## zinc-blende GaN (F-43m), Cr substituting for Ga, 3.7% Cr
DD-RSH-CAM results
remark: doubtful: the cells may be in different spin or electronic states, so their differences needn't come from the stated change
computed maximum bandgap in the neighbourhood of the Fermi energy: 2.229 eV
computed gap between the highest occupied and lowest unoccupied levels: 2.229 eV
measured: undoped GaN (zincblende, F-43m): band gap 3.27 eV (direct)

## trigonal ordered Mg0.125Cd0.875O (P3m1), Zn_{Cd} center (site 2 of 3), 1 in 21
HSE06 results
computed maximum bandgap in the neighbourhood of the Fermi energy: 1.474 eV
computed gap between the highest occupied and lowest unoccupied levels: 1.474 eV

## monoclinic SnGe5Te6 (Pm)
WC results
computed maximum bandgap in the neighbourhood of the Fermi energy: 0.390 eV
computed gap between the highest occupied and lowest unoccupied levels: 0.390 eV

## monoclinic Sr2MoO5 (C2/m), Y_{Sr} center (6-fold site), 1 in 8
HSE06 results
computed maximum bandgap in the neighbourhood of the Fermi energy: 2.146 eV
computed gap between the highest occupied and lowest unoccupied levels: 1.905 eV
total spin moment ms of the cell: 1 μ_B
highest spin magnetic moment among all atomic sites: 0.460 μ_B

## rhombohedral ordered In0.5Al2.5N2As (R3)
DD-RSH-CAM results
computed maximum bandgap in the neighbourhood of the Fermi energy: 1.758 eV
computed gap between the highest occupied and lowest unoccupied levels: 1.758 eV

## tetragonal zircon BiVO4 (I41/amd)
optB88-vdW results
computed maximum bandgap in the neighbourhood of the Fermi energy: 2.647 eV
computed gap between the highest occupied and lowest unoccupied levels: 2.647 eV

## monoclinic AgZn2GaSe4 (Pm), S_{Se} center (next to 1 Ga and 3 Zn), 1 in 16
HSE06 results
computed maximum bandgap in the neighbourhood of the Fermi energy: 0.532 eV
computed gap between the highest occupied and lowest unoccupied levels: 0.532 eV

## trigonal SnGe5Se5Te (P3m1), In_{Sn} center, 1 in 4
r2SCAN results
computed maximum bandgap in the neighbourhood of the Fermi energy: 0.317 eV
computed gap between the highest occupied and lowest unoccupied levels: 0.000 eV